DFT results

| Compound | Space group | Case | Functional | Remark | Result |
|---|---|---|---|---|---|
| reactant adduct in the vapor-phase protolysis step W(OH)₃F₃ + H₂O → W(OH)₄F₂ + HF | - | singlet | ωB97X-D3(BJ) | - | interatomic distance R(W-F) for the bond cleaved during the reaction 1.88 Å; Mayer bond order for the tungsten–fluorine bond that undergoes cleavage in the reaction 0.99; interatomic distance R(H-O) for the bond cleaved during the reaction 0.98 Å; Mayer bond order for the hydrogen–oxygen bond that undergoes cleavage in the reaction 0.96; separation of the tungsten and oxygen atoms between which the reaction forms a bond 3.74 Å; W-O MBO (bond formed on reaction) 0.03 |
| hydroxylated (0001) slab of hexagonal La₂O₃ (OH coverage: 10.0 nm⁻²) | - | C atom (in CHO2; bonded to H and 2 O) of the adsorbed product of the step OH* + HCOOH → O2CH* + H2O, coverage 0.83 per nm² | PBEsol ΔSCF on r2SCAN+rVV10 geometries | its lab check passed, but had no case like this; one of several forms of this termination; the surface is metastable, as it has a lower form; the product may have lower forms; a little less sure, as it converged slowly | C 1s binding energy (referenced to the vacuum level of the adsorbate-free surface, calibrated to one measured line) 292.46 eV |
| N absorbed interstitially just under the Al-terminated NiAl(100) surface | - | the most weakly bound atom of an adsorbed layer of 4.5 N atoms/nm² (3 per cell), with the others left on the surface, most stable site up to 2.15 Å deep | rev-vdW-DF2 | - | vertical offset of N above the highest atoms of the clean substrate -0.76 Å; N–Al nearest-neighbour distance 1.87 Å; N–Ni nearest-neighbour distance 1.98 Å; shortest distance from this nitrogen atom to another nitrogen atom of the layer 3.03 Å; Bader charge on N -2.03 e |
| Ru (ruthenium) | P6₃/mmc | interstitial C paired with Cu substituting for Ru, 96-site supercell | PBEsol on rescaled r2SCAN geometries | not checked against measurements; only an order of magnitude, with no vibrational entropy | base-10 logarithm of the mass-action constant for pair formation at 100 °C (dilute solution, concentrations per host atom) 3.4; base-10 logarithm of the mass-action constant for pair formation at 400 °C (dilute solution, concentrations per host atom) 2.4 |
| amorphous oxide of Ga and Zn in the atomic ratio 1:1 | - | Zn atom (bonded to 5 O; 3.50 Å from the defect) at an O vacancy (charge +2; the missing O was bonded to 1 Ga and 3 Zn; nearest metals Ga at 2.1 Å, Zn at 2.7 Å, Zn at 2.8 Å, Zn at 2.9 Å and Ga at 3.2 Å) | r2SCAN | not checked against measurements; a learned potential made the glass; includes a lasting rearrangement of the glass; without the cell's charged background, about 0.2 eV higher per unit of positive charge; with the core hole its sign may differ | initial-state Zn 1s core-level binding energy shift relative to the Zn average in the defect-free film 0.29 eV; Zn 1s binding energy shift in the initial-state approximation, relative to the same atom without the defect 0.13 eV |
| RuCp2 adsorbed on AlN(0001), with OH on three in four of the top Al atoms and H2O on the rest | - | coverage 1.00 per nm², intact | r2SCAN+rVV10 | the slab has an unscreened polarization field; the surface is metastable, as it has a lower form; a bond of the surface opens | q_ads (Bader, net) 0.00 e; shift in the local vacuum level above the surface upon adsorption 0.00 eV |
| Ta₂C (tantalum hemicarbide) | P3̄m1 | chromium impurity atoms dissolved, rich limits set by the pure elements or spontaneous vacancies, ignoring other compounds | optB86b-vdW on r2SCAN geometries | not checked against measurements | equilibrium activation energy for diffusion by the interstitial mechanism, relative to its most stable site (Ta-rich limit) 6.27 eV; equilibrium activation energy for diffusion by the interstitial mechanism, relative to its most stable site (C-rich limit) 7.26 eV |
| Si(110), with one H on each top Si atom, after replacing 4.8 H per nm² by I | - | 1.25 nm² cell | r2SCAN+rVV10 | from a provisional projection | average ICOHP of the I-Si bonds for added I coordinated to 1 Si -5.25 eV; mean iodine–silicon bond order (ICOBI) for added iodine bound to 1 Si 0.93 |
| hydroxylated anatase TiO₂(001) at a terminal OH coverage of 4.7 nm⁻² | - | surface Ti atom (bonded to 5 O, and to Cl of the adsorbate; 1.6 Å below the adsorbate-free surface's top heavy atom) beside intact adsorbed SiH2Cl2, coverage 0.78 per nm² | r2SCAN on r2SCAN+rVV10 geometries | the real surface's full reconstruction is left out; partly dissociated, with a bond stretched by over 18% | Q_Bader of Ti (ground state) 2.29 e; Bader charge of Ti with the core hole (hole charge included) 2.08 e |
| amorphous oxide of In and Zn in the atomic ratio 2:1 | - | In atom (neighbours O at 2.08, 2.10, 2.11, 2.14 and 2.63 Å; H at 1.98 Å; nearest metal In at 3.31 Å; 1.98 Å from the defect) at an O vacancy holding two H (charge +2; as one H on metal and a hydroxyl; the missing O was bonded to 3 In and 1 Zn; nearest metals In at 2.1 Å, In at 2.1 Å, In at 2.6 Å, Zn at 2.9 Å and In at 3.2 Å) | LAK on r2SCAN geometries | such values missed their lab check, which had only other elements; a learned potential made the glass | indium-115 quadrupolar coupling C_Q 197 MHz; EFG tensor asymmetry 0.79 |
| polar Pca2₁ phase of ZrO₂ with 6.25 cat.% Lu and compensating vacancies on 1.56% of O sites | - | (111) film at +2% biaxial strain, one quasi-random Zr30Lu2O63 cell, uniform polarization reversal with the polar and spacer layers swapping roles | r2SCAN+rVV10 | this method missed its lab check; real films switch at far lower fields | ideal coercive field from the steepest point of the switching energy profile, forward 5.1 MV/cm; Ec (intrinsic, max. path slope, backward) 4.0 MV/cm |
| amorphous oxide of In and Ga in the atomic ratio 2:1 | - | In atom (bonded to 5 O; 2.82 Å from the defect) at an O vacancy (charge +2; the missing O was bonded to 4 In; nearest metals In at 2.3 Å, In at 2.4 Å, In at 2.5 Å, In at 2.8 Å and In at 3.0 Å) | r2SCAN | not checked against measurements; a learned potential made the glass; without the cell's charged background, about 0.2 eV higher per unit of positive charge; with the core hole its sign may differ | initial-state In 1s core-level binding energy shift relative to the In average in the defect-free film 0.33 eV; In 1s binding energy shift in the initial-state approximation, relative to the same atom without the defect 0.12 eV |
| wurtzite gallium nitride | - | F_{N}–F_{N} center, charge +1, spin 1/2, about C1 symmetry, nucleus: F with 2 Ga at 1.88 to 2.11 Å, part of the defect, 2.91 Å from the atom with the most spin | HSE06 | this charge is never the stable one; in a test radical the isotropic part was over 25% off the all-electron value | smallest-magnitude principal value of the ¹⁹F hyperfine tensor 41.4 MHz; intermediate-magnitude principal value of the ¹⁹F hyperfine tensor 42.9 MHz; ¹⁹F hyperfine A-tensor eigenvalue with the largest absolute value 129 MHz; AFC^core(¹⁹F) -14.9 MHz |
| initially bare Ir(100), after adsorbing 13.6 N per nm² | - | 1.18 nm² cell | r2SCAN+rVV10 | a rebuilt layer, which a real surface needn't reach | back-bond scission count per cell 40 |
| tetragonal strontium titanate | I4/mcm | Al_{Ti}, net spin 2 μB at charge +1 and 1 μB at charge 0 | HSE06 + one-dimensional multiphonon theory | one charge is never the lowest (negative U); depends on the cell's size; may include a distortion of the host itself; from an extrapolated curve; such values missed their lab check badly, and real capture can be far faster | hole capture cross section by direct multiphonon emission at 300 K for the defect in charge state 0 5.5e-16 cm²; hole capture cross section by direct multiphonon emission at 150 K for the defect in charge state 0 1.2e-16 cm²; hole capture cross section by direct multiphonon emission at 450 K for the defect in charge state 0 1.2e-15 cm²; hole capture coefficient Cp at 300 K by direct multiphonon capture, initial charge state 0 3.6e-09 cm³/s; apparent activation energy Eσ for hole capture at charge 0, from the cross-section near 300 K 0.06 eV |
| reaction SiH3Cl* → SiH3* + Cl* on Si-terminated MnP-type RhSi(011) (axes b < a < c) precovered with 4.4 PF3 per nm² | - | 1.58 nm² cell | r2SCAN+rVV10//rev-vdW-DF2 | the same calculation in rev-vdW-DF2 missed its lab check on clean surfaces' barriers | reverse barrier height, Eb,rev, from products at infinite separation on the surface 2.02 eV; transition-state energy referenced to the vapour-phase reactant 1.00 eV |